First-principles data

According to HSE, the (010) surface of Sc3SiSe2 in C2/c (17.2 Å film) has a work function of 3.69 eV.